Computed values

r²SCAN predicts that Au-doped Cu Σ5 (210)[001] symmetric tilt grain boundary (fcc) (one solute atom per 0.86 nm²) (remark: not checked against measurements) has a FS segregation energy with the solute in its most stable site on either fracture surface, substitutional site in bulk Cu as zero (negative = bound) of -0.69 eV.
r²SCAN gives Mn at the Cu/TaN coincidence phase boundary, (111) plane of Cu against the N-terminated (0001) plane of WC-type TaN (one solute atom per 0.66 nm², matched at 4:3 surface cells, rotated by 30°, TaN strained by -0.6% and -0.6%) (remark: not checked against measurements; an idealized interface, with no sites tried inside the TaN; the fracture surfaces are metastable) a solute segregation energy to the free Cu fracture surface relative to a substitutional site in bulk Cu (negative if bound) of -0.14 eV.